1. InGaAsP in P3m1: SevenNet-l3i5 (machine-learned potential) energy of formation -0.29 eV/atom
2. RuMo2Si6 in P-3m1: MACE-MPA-0 (machine-learned potential) energy of formation -0.13 eV/atom
3. W3TiSi5 in Cm: r2SCAN energy of formation -0.25 eV/atom
4. HfV3N4 in Pm-3m: PBEsol energy of formation -1.25 eV/atom
5. NbMnB4 in Pmmm: LDA (remark: doubtful: it includes the strain energy of another functional's geometry) energy of formation -0.45 eV/atom
6. HfZr5N6 in P-6m2: SCAN (remark: doubtful: it includes the strain energy of another functional's geometry) energy of formation -1.96 eV/atom
7. RbScOSe in Pmm2: r2SCAN energy of formation -2.13 eV/atom
8. Ni3Ag2Cu3Pd4 in P3m1: MACE-MPA-0 (machine-learned potential) energy of formation 0.06 eV/atom